Simulation summary

the elementary step Ru(C2H5)Cl(CO)3(ads) + H(ads) → RuCl(CO)3(ads) + C2H6(ads) on the Al-terminated (100) surface of RuAl was studied in optB88-vdW//rev-vdW-DF2 (remark: this method puts whole depositions too far uphill), where its surface reaction energy ΔE, each adsorbate in its own cell equals -0.69 eV.
Within r2SCAN+rVV10, a C atom (bonded to H, N and C, and to W of the surface; one of 2 alike) of intact adsorbed imidazole on bare W(110) (coverage 0.88 per nm²) is found to have a bonded C–H distance of 1.08 Å, a bonded C–N distance of 1.43 Å, a C-C bond distance of 1.46 Å, a C(adsorbate)-W(surface) bond distance of 2.15 Å and a height along the surface normal, measured from the adsorbate-free slab's topmost heavy atom of 2.1 Å.
Within HSE06 on r2SCAN geometries, an O atom (neighbours Ga at 1.88 Å (which has 3 O), Ga at 1.90 Å (4 O), Ga at 1.92 Å (5 O); 2.95 Å from the defect) at an O vacancy (charge +1; the missing O was bonded to 4 Ga; nearest metals Ga at 1.8 Å, Ga at 2.2 Å, Ga at 2.2 Å, Ga at 2.3 Å and Ga at 3.4 Å) in amorphous Ga2O3 (remark: not checked against measurements; a learned potential made the glass; this form is never the stable one in HSE06) is found to have an A_iso(¹⁷O) of -40.4 MHz, a smallest-magnitude ¹⁷O A-tensor principal component of -31.2 MHz, an oxygen-17 principal hyperfine parameter A of intermediate magnitude of -31.6 MHz and a ¹⁷O hyperfine principal value (largest in magnitude) of -58.5 MHz.
Within RPBE on rescaled r2SCAN geometries, a substrate-free layer, 0.17 nm thick, parallel to the (010) plane of nickel monosilicide (#62) (thickness of 1 atomic plane) (remark: as cut, the layer is separate chains rather than a bonded sheet; partly reconstructed from the ideal cut) is found to have a density of states at the Fermi level of 0.627 states/(eV atom).
Within transition-state theory on HSE06-D3(BJ)//r2SCAN+rVV10, the reaction [C2H5O]* + Ru(EtCp)2 → EtCp* + [C2H5O]Ru(EtCp) (Ru(EtCp)2 = bis(ethylcyclopentadienyl)ruthenium) at a full inhibitor layer of ethanol (bound by EtOH + OH* → C2H5O* + H2O; 5.9 per nm²) on amorphous HfO2 film surface with an areal OH density of 6.7/nm² (10 Pa gas pressure, 1.19 nm² cell) (remark: not checked against measurements; an inhibitor lifts off the surface, over an unknown barrier; from a constrained structure, not a true saddle; one patch of a glass that a learned potential made; with estimated vibrations) is found to have an Arrhenius activation energy of the reaction from the adsorbed state at 250 °C of 5.16 eV, a log10 of the forward rate constant from the adsorbed state (s⁻¹) at 250 °C of -37.3 and a log10 of the fraction of impinging molecules that react at 250 °C of -48.3.
Within DFT-r2SCAN, an O atom (bonded to 1 In and 2 Ga; 2.35 Å from the defect) at an O vacancy (charge 0; the missing O was bonded to 1 In, 2 Ga and 1 Zn; nearest metals Ga at 1.5 Å, Zn at 1.7 Å, Ga at 2.4 Å, In at 2.5 Å and In at 3.5 Å) in a-InGaZnO4 obtained at a quenching rate of 270 K ps⁻¹ (remark: such values missed their lab check; a learned potential made the glass) is found to have a ¹⁷O quadrupole coupling constant (C_Q) of 5.65 MHz and an asymmetry parameter η of the electric field gradient tensor of 0.30.
Within r2SCAN + harmonic transition-state theory, Ar diffusing interstitially in scandium trialuminide (#221) (host Al pushed off its site and replaced by Ar in the relaxed initial state) (remark: not checked against measurements; the small cell strains the interstitial, raising its energy; most of the impurity would be trapped at vacancies, so a measured diffusivity would be lower) is found to have a log₁₀[D(100 °C)/(m² s⁻¹)] of -33.4, a log₁₀[D(400 °C)/(m² s⁻¹)] of -21.6, a log₁₀[D(800 °C)/(m² s⁻¹)] of -16.2, a diffusion E_a (local Arrhenius slope, 400 °C) of 1.95 eV and a log10 of the diffusion pre-exponential factor D_0 (m²/s) at 400 °C of -7.0.
The band of the symmetric C-H stretch of CH3 bonded to N (mixed with the C-H stretch of CH2 bonded to C and N; 3 modes per cell) at the reacting site after the step O-H* + Hf(NEtMe)4 → O-Hf(NEtMe)3* + HNEtMe on Ge(100)-(2×1) surface made up of H–Ge–Ge–OH dimers with all OH groups on one side of the row (1.3 nm² surface cell) was studied in DFT-PBEsol (remark: not checked against measurements; the product may have lower forms), where its absolute IR intensity A per cell (E-field perpendicular to the surface) equals 120 km/mol.
An O atom (bonded to 4 In; 3.63 Å from the defect) at interstitial H (charge +1; as a hydroxyl; nearest metals In at 2.7 Å, In at 2.7 Å, In at 2.8 Å, In at 3.1 Å and In at 3.3 Å) in In2O3 (amorphous) was studied in HSE06 on r2SCAN geometries (remark: such values missed their lab check; a learned potential made the glass; includes a lasting rearrangement of the glass), where its ¹⁷O quadrupole coupling constant (C_Q) equals -2.53 MHz.
Within r2SCAN+rVV10, the reaction O-H* + RuCp2 → O-Ru(C5H5)* + CpH (RuCp2 = bis(cyclopentadienyl)ruthenium) on Cu2O(100) with 5.6 bridging OH per nm² (a model of copper's native oxide) (1.43 nm² cell) is found to have a Ru–O bond length of the newly formed bond in the product of 1.96 Å.
Within r2SCAN+rVV10//rev-vdW-DF2, the surface reaction CH3CH(CH3)NCHCHNC(CH2)CH3_ads → CH3CH(CH3)NCHCHNC(CH)CH3_ads + H_ads on NiAl(110), Al/Ni termination (remark: the same calculation in rev-vdW-DF2 missed its lab check) is found to have an E_a from the adsorbed reactant of 0.55 eV and a transition-state energy referenced to the vapor-phase reactant of -2.49 eV.
The reaction [C2H3O2]* + MoCl5 → Cl* + [C2H3O2]MoCl4* at a full inhibitor layer of acetic acid (bound by AcOH + OH* → C2H3O2* + H2O; 3.9 per nm²), less one molecule per cell, on amorphous Ta2O5 film surface with an areal OH density of 4.7/nm² (surface cell area 1.27 nm²) was studied in optB88-vdW//r2SCAN+rVV10 (remark: not checked against measurements; a higher saddle may lie on the way; an unconfirmed saddle; one patch of a glass that a learned potential made; other bonds change too; the slab has a lower form), where its ΔE‡ relative to the separated reactants equals -1.26 eV and its energy barrier with respect to the adsorbed state equals 0.46 eV.
The reaction OH* + EtOH → OEt* + H2O (EtOH = ethanol) on amorphous Al2O3 film surface with an areal OH density of 7.2/nm² (surface cell area 1.11 nm²) was studied in optB88-vdW//r2SCAN+rVV10 (remark: not checked against measurements; one patch of a glass that a learned potential made; the slab has a lower form), where its ΔE, separated reactants → adsorbed products equals -0.59 eV, its reaction energy between isolated reactants and isolated products equals -0.12 eV and its energy required to desorb the gaseous product equals 0.46 eV.
Within transition-state theory on rev-vdW-DF2//r2SCAN+rVV10, the reaction imidazole → N2C3H3* + H* (by N-H scission) on clean Cu(111) surface (10 Pa gas pressure, 0.88 nm² cell) (remark: this method missed its lab check on sticking probabilities; with estimated vibrations) is found to have a log10 of the forward rate constant from the adsorbed state (s⁻¹) at 250 °C of 1.3.
Within r2SCAN+rVV10, a freestanding (010)-oriented monoclinic Hf0.5Zr0.5O2 (P21/c) thin film with a thickness of 6 cation layers (Hf and Zr planes interleaved one by one, top and bottom faces each gaining 2 O as peroxide per 27 Å² cell) (remark: not checked against measurements; the k-mesh can miss a band edge) is found to have a mean IE of the two faces of 7.71 eV, an electron affinity averaged over both surfaces of 4.08 eV and a theoretical band gap (counting any surface states) of 3.63 eV.
Mg on the Si site in low quartz (silica) (total magnetic moment 1 μB for q = +1 and 0 μB for q = 0) was studied in DD-r2SCAN (remark: it has rearranged away from the named sites; the same atoms are lower as another defect; such values missed their lab check), where its free-to-bound emission linewidth at 0 K (electron capture in charge state +1) equals 0.68 eV and its PL band width W(0 K) for hole capture by the 0 state equals 0.66 eV.
thermal ALD of RuSi on Ru/Si-terminated CsCl-type RuSi(110) from RuCp2, then SiH2I2 (doses: 10 Pa for 2 s then 100 Pa for 10 s, with 5 s purges) was studied in a mean-field microkinetic model on RPBE//rev-vdW-DF2 (worse than guessing on published processes) (remark: this model missed its lab check; growth from the precursor alone may be false; the model has no sink for the precursor's carbon, so any that stays limits growth; some by-products' volatility is assumed; no growth of RuSi; that may be false, as this functional puts deposition too far uphill), where its net number of Ru atoms deposited per unit area per cycle at 100 °C equals 0.00 atoms/nm², its net number of Si atoms deposited per unit area per cycle at 100 °C equals 0.00 atoms/nm², its net number of Ru atoms deposited per unit area per cycle at 200 °C equals 0.00 atoms/nm², its net number of Si atoms deposited per unit area per cycle at 200 °C equals 0.00 atoms/nm², its net number of Ru atoms deposited per unit area per cycle at 300 °C equals 0.00 atoms/nm² and its net number of Si atoms deposited per unit area per cycle at 300 °C equals 0.00 atoms/nm².
Within DFT-PBEsol, a 3-atom Co cluster on bare TiN(111), ending in Ti (lowest form found, unreacted with the surface) (remark: the same calculation in r2SCAN+rVV10 missed its lab check; includes a change of the slab's own moment; the program warned about an electronic state; the slab's magnetism may be an artefact; its magnetic state differs between methods) is found to have a binding energy per atom relative to isolated adatoms (positive = bound) of 0.14 eV and a single-atom removal energy, referenced to an isolated adatom on the surface of 0.30 eV.
Within ωB97M-V//PBE0-D3(BJ), the gas-phase reaction SiH3(NHMe) → SiH2 + MeNH2 (remark: not checked against measurements) is found to have an enthalpy of activation, ΔH‡, at T = 298 K for one step of 288.1 kJ mol⁻¹, a ΔG^‡ for one step at 298 K, 1 bar of 290 kJ mol⁻¹, a ΔG^‡ for one step at 500 K, 1 bar of 291 kJ mol⁻¹ and a ΔG^‡ for one step at 700 K, 1 bar of 292 kJ mol⁻¹.
gaseous YEtCl2 (name: dichloro(ethyl)yttrium) was studied in ωB97X-D3(BJ), where its Hirshfeld atomic charge of Y equals 0.80 e, its Hirshfeld charge of the ethyl ligand equals -0.15 e and its Hirshfeld charge q(Cl) per atom equals -0.32 e.
Within LAK + Boltzmann transport with a constant mean free path, LiRhGa2 (Fm-3m) (r2SCAN structure) (remark: not checked against measurements) is found to have an orbital contribution to the transverse MR ratio (3-axis avg., B·λ = 100 T·nm) of 0.38 %, an orbital contribution to the transverse MR ratio (3-axis avg., B·λ = 1000 T·nm) of 14 %, an ordinary (orbital) longitudinal magnetoresistance averaged over three axes at a field–mean-free-path product of 100 T nm of 0.24 % and an ordinary (orbital) longitudinal magnetoresistance averaged over three axes at a field–mean-free-path product of 1000 T nm of 9.9 %.
F on O's site in amorphous In-Ga-Zn oxide (In:Ga:Zn = 1:3:6) (at an O site originally bonded to Ga at 1.79 Å, Zn at 1.90 Å, Zn at 2.00 Å, Fermi level at the conduction band minimum, against ½F2 and ½O2) was studied in DFT-HSE06 (remark: a learned potential made the glass; not checked against measurements; one site in one model; a lower form of another sort isn't counted), where its defect formation energy E^f[X^q] for q = +1 equals -0.35 eV.
Within RPBE//rev-vdW-DF2, the reaction CH3NC* → CH2NC* + H* on Mo(111) is found to have an E_a from the adsorbed reactant of 0.85 eV.
Mn on Si's site in beta-Si3N4 (P63/m) (charge -1, spin 2, about Cs symmetry, nucleus: N with 2 Si at 1.69 to 1.70 Å and 1 Mn at 1.85 Å, 1.85 Å from the atom with the most spin) was studied in DFT-HSE06, where its ¹⁴N Fermi contact hyperfine constant equals -4.53 MHz, its b(¹⁴N) in A∥ = a + 2b equals -1.08 MHz, its ¹⁴N NQCC equals -2.34 MHz, its η_Q equals 0.26, its integrated spin magnetization in the atom's Voronoi volume equals -0.016 electrons and its s contribution to the site's PAW-sphere spin magnetisation equals -0.007 electrons.
Br_S in free-standing monolayer 1T-ZrS2 was studied in DFT-HSE06, where its q at E_F = E_VBM + E_g/2 equals 1 e, its q_max (stable charge states) equals 1 e and its lowest stable charge state equals 0.00 e.
Within rev-vdW-DF2, Ir(111): Ir(CF3C(O)CC(CF3)O)(CO)2* -> Ir(CO)2* + CF3C(O)CC(CF3)O* (remark: this method puts whole depositions too far uphill) is found to have a surface reaction energy ΔE, each adsorbate in its own cell of 0.15 eV.
Within r2SCAN on r2SCAN+rVV10 geometries, a freestanding (101)-oriented ZrO2 thin film 8 cation layers thick, cut from the ferroelectric orthorhombic Pca2_1 phase (polarized along c, with Cl⁻ and H⁺ adsorbed on the positive and negative surfaces respectively, each at a coverage of 1 per 37 Å²) (remark: not checked against measurements) is found to have a surface formation energy (mean of both faces, relative to the crystal and free HCl at 0 K) of 1.11 J m⁻², a ΔE vs. bulk m-phase (P21/c) and free HCl at 0 K of 372.4 meV per cation, a bulk energy difference ΔE, parent phase minus monoclinic (P21/c) phase of 50.0 meV per cation and a ΔE_rxn per pair of charges added to the faces (clean-slab reference, HCl consumed, exothermic if negative) of -3.641 eV.
Within collision-limit rate theory on ωB97M-V//ωB97X-D3(BJ), the ligand redistribution SnCl2(g) + BH3(g) → SnHCl(g) + BH2Cl(g) (remark: not checked against measurements; no saddle was found, and the real rate may be far lower) is found to have an upper bound on log10(k_∞/cm³ molecule⁻¹ s⁻¹) at 100 °C of -15.3, an upper bound on log10(k_∞/cm³ molecule⁻¹ s⁻¹) at 200 °C of -13.9, an upper bound on log10(k_∞/cm³ molecule⁻¹ s⁻¹) at 300 °C of -12.9 and an upper bound on log10(k_∞/cm³ molecule⁻¹ s⁻¹) at 400 °C of -12.2.
BOC(CF3)(CHC(CF3)(O))* dissociation to B* + hfac* on the (0001) facet of ruthenium (hfac: hexafluoroacetylacetonate) was studied in harmonic transition-state theory on rev-vdW-DF2 (remark: this method missed its lab check on barriers; the barrier may be too low, as DFT didn't follow the whole path), where its log10 of the forward rate constant in s⁻¹ at 200 °C equals 0.4, its log10 of the forward rate constant in s⁻¹ at 300 °C equals 2.5, its log10 of the forward rate constant in s⁻¹ at 400 °C equals 4.0 and its lg(k_rev/s⁻¹) at 300 °C, site-normalised, unit coverages equals 6.7.
one Ne atom on free-standing monolayer h-BN with a four-atom hole (one N and its three neighbours) whose 6 rim atoms are replaced by O was studied in transition-state theory on HSE06-D3(BJ) on r2SCAN+rVV10 geometries (remark: not checked against measurements; rough, by a factor of ten or more; no tunnelling), where its log10 of the permeation rate per pore in s⁻¹ from the gas at 1 bar and 25 °C equals 1.4 and its log10 of the permeation rate per pore in s⁻¹ from the gas at 1 bar and 400 °C equals 4.3.
Within rev-vdW-DF2, SiN adsorbed on Rh(211) (remark: this method missed its lab check) is found to have a reaction energy to form it from the gases NH3, SiH4 and H2 of -1.66 eV.
Within HSE06 on r2SCAN geometries, a Zn atom (bonded to 5 O; to 4 O without the defect; 3.66 Å from the defect) at an O vacancy holding one H (charge +1; as H on metal; the missing O was bonded to 3 In and 1 Zn; nearest metals Zn at 1.6 Å, In at 2.1 Å, In at 2.6 Å, Zn at 3.0 Å and In at 3.0 Å) in amorphous In-Ga-Zn-O (In:Ga:Zn = 5:1:3) (remark: such values missed their lab check; a learned potential made the glass) is found to have a ⁶⁷Zn NMR quadrupolar coupling parameter C_Q of 35.2 MHz.